Simulation summary

Y3NpSb4 (#221) was studied in DFT-PBEsol, where its formation energy from the elements equals -0.9 eV/atom.

Fe2PdNi (I4/mmm) was studied in EAM (force field), where its lowest zone-center optical phonon frequency (negative if imaginary) equals 145.4 cm⁻¹.

Within HSE12s, CaTi2O4 (#63) is found to have a density of states N(E) averaged over approximately EF ± 0.4 eV of 0.034 states/eV per atom.

Within DFT-r2SCAN, Zn_Ga in LiAgGa2S4 (#121) (1/8 substitution) (remark: doubtful) is found to have a total magnetization of the cell of 1.002 μ_B.

The (10-10) surface plane of ScNb2B6 (#191) (18.6 Å thick) was studied in r2SCAN+D3(BJ), where its E_surf equals 4.1 J/m^2.

Pb_Y (8-fold site) in Mn5Si3-type Y5Si3 (1/30 substitution) was studied in DFT-PBEsol, where its substitution energy E_sub equals 1.6 eV.

The (11-20) surface plane of Pb5STe4 (#166) (9.0 Å thick) was studied in HSEsol, where its computed direct gap Eg,dir equals 1.573 eV.

Ta3Mo8 (#12) was studied in PET-MAD-S 1.6 (machine-learned potential), where its incompressibility equals 180 GPa.

Vac_F^{0} in Sr3SeF3 (#148) (supercell size: 28 atoms, reference: pure elements) was studied in DFT-r2SCAN, where its formation enthalpy equals 6.5 eV.

The (100) surface plane of Y2ZrP3 (#139) (9.7 Å thick) was studied in DFT-PBEsol, where its work function Φ equals 3.7 eV.

Within DFT-HSE06, Y3CBi (P4/mbm) (remark: doubtful: it includes the strain energy of another functional's geometry) is found to have a formation energy from the elements of -0.7 eV/atom.

Within PET-OMat-S (machine-learned potential), Mg2La8In (C2/m) is found to have a formation energy from the elements of -0.1 eV/atom.

Within DFT-HSE06, SrPtZn (#62) (remark: doubtful: it includes the strain energy of another functional's geometry) is found to have a formation energy from the elements of -0.8 eV/atom.

TaNb2W3Al2 (#5) was studied in DFT-r2SCAN, where its formation energy from the elements equals -0.1 eV/atom.

Within DFT-PBEsol, LaSc3O6 (R3) (remark: doubtful) is found to have an electron band mass of 3.91 m₀.

Within DFT-PBEsol, the (100) surface plane of U2Rh2In (#127) (3.8 Å thick) is found to have an E_surf of 1.8 J/m^2.

Within DFT-HSE06, the (010) surface plane of MgSiPAs (#9) (8.3 Å thick) is found to have an E_surf of 0.8 J/m^2.

Ge_Si^{0} (site 1 of 3) in Sn2GeSi (#8) (periodic cell with 24 atoms) was studied in DFT (LDA) (remark: doubtful: the average over energy may be far from the value at the Fermi level itself, and can even change the other way), where its density of states N(E) averaged over approximately EF ± 0.4 eV equals 0.067 states/eV per atom.

Within DFT-PBEsol, KHSe3 (#2) is found to have an a of 6.325 Å, a unit cell dimension b of 6.419 Å, a cell parameter along the c axis of 6.476 Å, a density ρ of 3.611 g cm⁻³, an average nearest-neighbor distance ⟨dNN⟩ of 2.227 Å and a closest atom–atom distance of 1.502 Å.

Within DFT-r2SCAN, Vac_Pd^{0} (10-fold site) in Pd5Sn7 (#107) (Sn-rich environment, 36 atoms per supercell) is found to have a formation enthalpy of 0.3 eV.

Zr_Mo (site 1 of 3) in WMo5N6 (#155) (1/20 substitution) was studied in DFT-r2SCAN, where its density of states N(E) averaged over approximately EF ± 0.4 eV equals 0.528 states/eV per atom.

Sr2Au3AgGa4 (#115) was studied in DFT-r2SCAN, where its density of states N(E) averaged over approximately EF ± 0.4 eV equals 0.435 states/eV per atom.

Lu_Sr in LiSrP (#187) (1/8 substitution) was studied in r2SCANh, where its computed largest gap near EF equals 0.520 eV, its computed highest occupied to lowest unoccupied eigenvalue gap equals 0.335 eV, its total magnetization of the cell equals 1 μ_B and its maximum site-projected spin moment equals 0.071 μ_B.

Within WC, CaH4O2Br2 (#12) is found to have an average volume per atom of 19 Å3/atom.